DFT results

formula; space group; case; theory; remark; result
gas-phase reaction IrCl₃ + N₂H₄ → Ir(NH₂NH)Cl₂ + HCl; -; -; ωB97M-V//ωB97X-D3(BJ); "this method missed its lab check on activation energies; strong spin-orbit coupling is left out"; relative enthalpy of the triplet transition state for step 2 of 2 at 298 K (separated reactants = 0) -69.4 kJ mol⁻¹
an O vacancy near the interface of amorphous La2O3 on amorphous SiO2; -; 2.4 Å into the amorphous La2O3 from interface 1; TASK; "one site in one model; the same calculation in HSE06 missed its lab check"; (+1/0) charge transition level above the VBM of amorphous La₂O₃ 3.76 eV
ZrSi2; Cmcm; free-standing 1.83 nm thick (001) film, 10 atomic layers; RPBE on rescaled r2SCAN geometries; not checked against measurements; "formation energy per atom relative to the parent bulk crystal at 0 K 0.151 eV per atom; excess energy per unit nominal surface area at 0 K 1.30 J/m^2"
bulk NiF2; P42/mnm; etch reaction NiF2(s) + HBr(g) → NiFBr(g) + HF(g); HSE06-D3(BJ)//r2SCAN+rVV10; only r2SCAN+rVV10 has a lab check's verdict; overall reaction energy per removed atom 2.51 eV
NbN; P-6m2; In migration by the interstitial mechanism; r²SCAN; -; "Q_Bader(In), lowest-energy state 0.67 e; m_In, lowest-energy state 0 μ_B; ground-state relaxation volume 30.8 Å3; nearest indium-nitrogen separation in the lowest-energy state 2.12 angstrom; nearest indium-niobium separation in the lowest-energy state 2.31 angstrom"
Zn₇MgSe₈; F-43m, No. 216; Y at the Zn position (Y(Zn)), ordered alloy, 4b site with 4 Se nearest neighbors at an average distance of 2.47 Å, under the growth conditions most favorable for the defect, Δμ_Y = -2.95 eV and Δμ_Zn = 0 eV relative to the elemental phases; r2SCAN with HSE06 band edges; not checked against measurements; "defect formation energy ΔHD,q (q = +1, EF = EV) -0.35 eV; defect formation energy ΔHD,q (q = -1, EF = EV) 5.22 eV; formation energy for EF in the middle of the band gap 0.90 eV"
Si (silicon); Fd-3m, No. 227; La_i at the undissociated 60° dislocation core, Burgers vector 1/2⟨110⟩, line along ⟨110⟩, glide plane (111), core structure: glide set, with a 5/7 ring and its core atoms paired along the line, one defect per 15.4 Å of line; dielectric-dependent r2SCAN hybrid on r2SCAN geometries; the same calculation in r2SCAN missed its lab check; defect–dislocation binding energy for q = +1, positive for attraction 4.34 eV
Zn-segregated Mo(110)/Ru(0001) coincidence interface; -; one solute per 1.05 nm² of interface, lattice-matched at 15:16 surface cells with a 24.7° twist, mismatch strain of 3% and 0.9% taken up by Ru; r²SCAN; "this method missed its lab check; an idealized interface, with no sites tried inside the Ru"; "solute-induced change in the work of separation per solute atom in the Rice-Wang model, solute on the Ru side after fracture (negative = embrittling) -0.37 eV; change in work of separation per unit area (solute on the Ru fracture surface) -0.06 J/m^2"
the gas-phase dissociation Hf(NMe2)⁺ → Hf + NMe2⁺ (rearranged); -; -; ωB97M-V//ωB97X-D3(BJ); "not checked against measurements; an atom's spin-orbit lowering may be too small"; fragmentation energy at 0 K 3.73 eV
GeH₄ adsorbed on Si₀.₅Ge₀.₅(100) with OH on the Si and H on the Ge of each dimer, on alternate sides of the row; -; molecularly adsorbed at 0.82 per nm²; r2SCAN+rVV10; one random arrangement of the alloy; "net atoms-in-molecules (Bader) charge on the adsorbate 0.01 e; VL shift upon adsorption 0.03 eV"
cation-deficient rocksalt Zn₀.₆₇Mg₀.₃₃O with 4.17% Sn and 4.17% compensating vacancies on the cation sublattice; -; no applied stress, one SQS realization with cell contents Zn₂₈Mg₁₆Sn₂O₄₈; HSE06 on r2SCAN+rVV10 geometries; not checked against measurements; "highest occupied level relative to that of the wurtzite phase, aligned at the anions 0.12 eV; conduction band minimum relative to that of the wurtzite phase, anion-aligned 0.63 eV"
Ga₂O₃ in the amorphous state; -; "Ga atom (bonded to 5 O; 3.80 Å from the defect) at interstitial H (charge -1; as H on metal; nearest metals Ga at 1.5 Å, Ga at 2.4 Å, Ga at 3.1 Å, Ga at 3.2 Å and Ga at 3.3 Å)"; HSE06 on r2SCAN geometries; "such values missed their lab check; a learned potential made the glass; usually not the lowest form at this charge"; ⁷¹Ga C_Q -15.2 MHz
cubic Dy2O3; -; Rh on Dy's site, on the 8a site with 6 O neighbours at a mean 2.28 Å, with the pure elements as reservoirs; HSE; "a hybrid suits this metal reservoir poorly; the guest's 4f shell is frozen; not checked against measurements"; "defect formation energy ΔHD,q (q = -2, EF = EV) 15.52 eV; defect formation energy ΔHD,q (q = -3, EF = EV) 20.78 eV; defect formation energy ΔHD,q (q = -4, EF = EV) 26.17 eV"
IrO₂ (iridium oxide); P4₂/mnm, No. 136; vacancy-mediated migration of Os, occupying the Ir lattice site, associated with a missing Ir atom; r²SCAN; -; "QTAIM (Bader) net atomic charge of Os at the saddle point 1.97 e; magnetic moment of Os at the transition state 0.81 μ_B; transition-state relaxation volume 3.7 Å3; shortest Os–O separation in the transition-state geometry 1.68 angstrom"
C (carbon); Fd-3m, No. 227; substitutional Tc impurity (Tc(C)), charge 0, spin 1/2, about D2d symmetry, nucleus: C with 4 C at 1.52 to 1.55 Å, 3.92 Å from the atom with the most spin, mean of 4 alike; HSE; -; "¹³C hyperfine tensor eigenvalue with the smallest absolute value 2.85 MHz; intermediate-magnitude principal value of the ¹³C hyperfine tensor 2.92 MHz; principal ¹³C hyperfine coupling constant of largest magnitude 5.04 MHz; part of the ¹³C hyperfine constant a_iso due to core-electron spin polarization -0.38 MHz"
Hf_Si in TiSi(210) (Si/Ti-terminated, site depth 5.0 Å); -; axes b < c < a; RPBE on rescaled rev-vdW-DF2 geometries; the same calculation in rev-vdW-DF2 missed its lab check on pure metals; substitution energy E_sub (Hf on the Si site, elemental solid reference states) 3.44 eV